[optB88-vdW//rev-vdW-DF2] SiF4/C49-TiSi2(021) (Si-terminated, a < c < b) (remark: the same calculation in rev-vdW-DF2 missed its lab check): energy of adsorption (negative = exothermic) = -0.26 eV, energy of formation from HF(g), SiH4(g) and H2(g) = -5.62 eV
[optB88-vdW//rev-vdW-DF2] CH2CHI adsorbed on Cu(111) (remark: the same calculation in rev-vdW-DF2 missed its lab check): energy of adsorption (negative = exothermic) = -0.64 eV, energy of formation from CH4(g), HI(g) and H2(g) = 2.17 eV
[r²SCAN+rVV10] atomic F adsorbed on α-cristobalite SiO2(101) with 4.9 OCH3 per nm², coverage 0.61 per nm² (remark: not checked against measurements; distant slab atoms move, so it may depend on the cell's size; at best metastable, as a reacted form is lower in r2SCAN+rVV10): adsorption energy, defined as E(adsorbate/surface) − E(surface) − E(free adsorbate) = -1.44 eV, binding energy relative to ½ F2 (negative = more stable than ½ F2) = -0.58 eV
[rev-vdW-DF2] SiH3(NEt2) adsorbed on Ir(111), with a quarter layer of O in fcc hollows (2×2), coverage 0.98 per nm², intact (remark: not checked against measurements; at best metastable, as a reacted form is lower in r2SCAN+rVV10): adsorption energy, defined as E(adsorbate/surface) − E(surface) − E(free adsorbate) = -1.04 eV
[r²SCAN+rVV10] adsorbed ZnCl2 on hydroxylated alpha-Al2O3(0001), 15.3 bridging OH/nm², coverage 0.73 × 10¹⁴ cm⁻², molecular state (remark: not checked against measurements): adsorption energy, defined as E(adsorbate/surface) − E(surface) − E(free adsorbate) = -1.92 eV
[r²SCAN+rVV10//rev-vdW-DF2] SiCl4(ads) on W(110) (remark: the same calculation in rev-vdW-DF2 missed its lab check): energy of adsorption (negative = exothermic) = -0.74 eV, energy of formation from HCl(g), SiH4(g) and H2(g) = -4.06 eV
[RPBE//rev-vdW-DF2] RuO4(ads) on Ru(10-11) (remark: the same calculation in rev-vdW-DF2 missed its lab check; some starts fell apart, so it may be short-lived): energy of adsorption (negative = exothermic) = -4.37 eV, formation energy referenced to solid Ru and gas-phase H2O and H2 = 1.61 eV
[HSE06-D3//r²SCAN+rVV10] CHF3 adsorbate on a bare germanium (100) substrate, p(2×2) buckled-dimer surface, coverage 0.78 × 10¹⁴ cm⁻², molecular state (remark: the same calculation in r2SCAN+rVV10 missed its lab check): adsorption energy, defined as E(adsorbate/surface) − E(surface) − E(free adsorbate) = -0.23 eV
[rev-vdW-DF2//r²SCAN+rVV10] ClF3 on the rutile TiO2 (110) surface, bare, coverage 0.87 × 10¹⁴ cm⁻², molecular state (remark: not checked against measurements; depends on the slab's thickness; at best metastable, as a reacted form is lower in r2SCAN+rVV10): adsorption energy, defined as E(adsorbate/surface) − E(surface) − E(free adsorbate) = -0.76 eV
[ωB97M-V//r²SCAN+rVV10] HNEt2 adsorbed on Si(100)-(2×1), with one Cl on each dimer atom, coverage 0.85 per nm², intact (remark: not checked against measurements): adsorption energy, defined as E(adsorbate/surface) − E(surface) − E(free adsorbate) = -0.39 eV
[optB88-vdW//rev-vdW-DF2] H2 on Si-terminated CoSi2(111) with 16.1 preadsorbed Si atoms per nm², 1.12 nm² of surface per periodic cell (remark: the same calculation in rev-vdW-DF2 missed its lab check on clean surfaces): energy of adsorption (negative = exothermic) = -0.05 eV, change in E_ads with respect to the pristine surface (positive = less strongly bound) = 0.01 eV
[rev-vdW-DF2//r²SCAN+rVV10] hexafluoroacetylacetone (enol) adsorbed on chlorinated monoclinic HfO2(-111), with 2.3 terminal Cl and 6.9 bridging Cl per nm², coverage 0.76 × 10¹⁴ cm⁻², molecular state (remark: not checked against measurements): adsorption energy, defined as E(adsorbate/surface) − E(surface) − E(free adsorbate) = -0.47 eV